With PET-OMat-S (machine-learned potential), we obtain for Cu3Ni2 (space group C2/m) an energy of formation of 0.02 eV/atom. With DFT-PBEsol, we obtain for the L11 CuNi(11-20) surface (space group R-3m) (7.4 Å film) a work function of 4.62 eV. Calculations on an In dopant on a Mo site in MoWC2 (space group P-3m1) (25% In) with DFT-PBE yield a density of states within about 0.4 eV of the Fermi level of 0.332 states/eV per atom. With HSE06@PBE, we obtain for the (010) surface of BiSeI (space group Pnma) (6.3 Å film) an ionization energy of 6.08 eV. In the lab, BiSeI (Pnma) shows an ionisation energy of 6.3 eV (approximate; BiOI contamination observed on sample surface). Calculations on the TlCsClI(110) surface (space group P4mm) (3.5 Å film) with DFT-PBE yield an electron affinity of 2.05 eV. With DFT-PBEsol, we obtain for the FeB-type titanium monosilicide(010) surface (7.3 Å film) a density of states within about 0.2 eV of the Fermi level of 0.675 states/eV per atom. With DFT-PBE, we obtain for the SnPb4Se5(11-20) surface (space group R-3m) (8.7 Å film) a surface energy of 0.23 J/m2. Calculations on the PbAu2P2(110) surface (space group Cmcm) (6.4 Å film) with DFT-PBE yield a work function of 4.58 eV. Calculations on the SnGeTe2(11-20) surface (space group C2/m) (4.3 Å film) with DFT-PBEsol yield a computed band gap of 0.46 eV. Calculations on the Bi2Sn6AuPd(001) surface (space group P2) (11.7 Å film) with DFT-PBEsol yield a mean distance to the nearest neighbour of 2.795 Å, a distance between the film's outermost nuclei of 8.825 Å and a shortest distance between two atoms of 2.709 Å. Calculations on a sheet of PbTiCl6 (space group R3) (1 layer) with DFT-PBEsol (remark: doubtful) yield an electron affinity of 5.53 eV. Calculations on the (110) surface of Mg4ZnO5 (space group I4/m) (18.9 Å film) with DFT-PBEsol yield an electron affinity of 2.26 eV. With rSCAN, we obtain for neutral interstitial Zn in Al5Zn2 (space group C2/m) (35-atom cell) a density of states within about 0.4 eV of the Fermi level of 0.340 states/eV per atom. With DFT-PBE, we obtain for the LiNbO3-type lithium tantalate(11-20) surface (5.2 Å film) a surface energy of 0.93 J/m2. Calculations on the SnSi3(11-20) surface (space group P3m1) (8.0 Å film, hydrogen-capped) with LAK yield an electron affinity of 2.94 eV. Calculations on the bcc gold(111) surface (3.7 Å film) with DFT-PBEsol yield a density of states within about 0.2 eV of the Fermi level of 0.390 states/eV per atom.